Simulation summary

crystal  system  theory  remark  total spin magnetic moment (q = -1) [μ_B]
an In vacancy with added 2 H near the interface of amorphous Al2O3 on amorphous In3GaZn2O8  2.3 Å into the amorphous In3GaZn2O8 from interface 1  HSE06  one site in one model  0.00